Simulation summary

* Sc₄NSe₃ (Cmmm, #65): r2SCAN shear modulus 67.0 GPa, Young's modulus of elasticity 165 GPa, Poisson's coefficient ν 0.23, ρ 4.95 g/cm3, B 102 GPa, A^U 0.19
* Zr2SeS3 (Pmn21): r2SCAN+rVV10 shear modulus 21.4 GPa, Young's modulus of elasticity 53.5 GPa, Poisson's coefficient ν 0.25, ρ 4.14 g/cm3, B 27.6 GPa, A^U 7.4
* BaPd₂In (R3̄m, #166): r2SCAN shear modulus 20.7 GPa, Young's modulus of elasticity 55.0 GPa, Poisson's coefficient ν 0.33, ρ 7.43 g/cm3, B 50.4 GPa, A^U 0.78
* ScTiAl₂ (P4/mmm, #123): r2SCAN shear modulus 56.2 GPa, Young's modulus of elasticity 140 GPa, Poisson's coefficient ν 0.25, ρ 3.46 g/cm3, B 90.2 GPa, A^U 1.9
* Hf₃NbO (Pm3̄m, #221): r2SCAN shear modulus 80.6 GPa, Young's modulus of elasticity 207 GPa, Poisson's coefficient ν 0.29, ρ 12.2 g/cm3, B 162 GPa, A^U 0.60
* CuP₂Se (Pbca, #61): r2SCAN+rVV10 shear modulus 27.6 GPa, Young's modulus of elasticity 69.6 GPa, Poisson's coefficient ν 0.26, ρ 4.49 g/cm3, B 43.3 GPa, A^U 2.2
* C9H20LiN3O2S (P-1): r2SCAN+rVV10 shear modulus 4.4 GPa, Young's modulus of elasticity 11.6 GPa, Poisson's coefficient ν 0.30, ρ 1.25 g/cm3, B 9.7 GPa, A^U 1.3
* Ba₂AgAu₆Si (R3̄m, #166): r2SCAN shear modulus 18.5 GPa, Young's modulus of elasticity 51.0 GPa, Poisson's coefficient ν 0.38, ρ 10.8 g/cm3, B 70.9 GPa, A^U 1.1
* SrMgPdAg (R3m, #160): r2SCAN shear modulus 22.6 GPa, Young's modulus of elasticity 57.8 GPa, Poisson's coefficient ν 0.28, ρ 5.50 g/cm3, B 41.7 GPa, A^U 0.24
* Ca2PtSi2 (C2/m): r2SCAN shear modulus 44.0 GPa, Young's modulus of elasticity 110 GPa, Poisson's coefficient ν 0.25, ρ 5.32 g/cm3, B 73.5 GPa, A^U 0.45
* VMn₂Co (Fm3̄m, #225): r2SCAN shear modulus 75.7 GPa, Young's modulus of elasticity 193 GPa, Poisson's coefficient ν 0.28, ρ 7.31 g/cm3, B 145 GPa, A^U 0.12
* Zr₃NiRu₂ (P4/mmm, #123): r2SCAN shear modulus 72.4 GPa, Young's modulus of elasticity 190 GPa, Poisson's coefficient ν 0.31, ρ 8.69 g/cm3, B 171 GPa, A^U 0.20